Simulation summary

Within r2SCAN+rVV10 with HSE06 band edges, La on Ca's site in CaAcAgTe3 [P21/m] (in the growth that favours it most) is found to have an E_form (EF at midgap) of 0.04 eV. A disordered solid solution of LaxY1−xVO4 (x = 0.75) [I41/amd] was studied in hybrid DFT (HSE06), where its conduction band edge near k = (0, 0, 0.19) relative to the VBM equals 4.68 eV. Within DFT (r2SCAN), Zr5Si3N(0001) [P63/mcm] (top layer half a plane of Zr2N, then Zr3Si3) is found to have a γ_surf of 2.00 J/m^2. Within DFT (r2SCAN), the (001) surface of CaP4 [P21/c] (ending in half a plane of Ca over P) is found to have a γ_surf of 0.88 J/m^2. Within r2SCAN with HSE06 band edges, molybdenum in an interstitial position in zinc blende CdS [F-43m] (remark: further charges may be stable) is found to have a number of unpaired electrons in the +4 charge state of 2, a number of unpaired electrons in the +3 charge state of 3, a number of unpaired electrons in the +2 charge state of 4 and a number of unpaired electrons in the +1 charge state of 5. Within DFT (r2SCAN), the (011) surface of MoRu6Al5 [Immm] (ending in half a plane of Al over Ru, Al, Ru, Al, Ru and Mo) is found to have a shift of the outer Al atoms toward the vacuum, relative to the slab midplane of -0.12 Å. Diffusion of interstitial copper in Si2N2O [Cmc21] (orthorhombic, charge state +1) was studied in hybrid DFT (HSE06), where its energy barrier for migration along [0 0 1] equals 0.25 eV. Within DFT (r2SCAN), K4Mo2O6S2·3H2O(10-1) [C2/c] (top layer K, then S) is found to have a γ_surf of 0.21 J/m^2.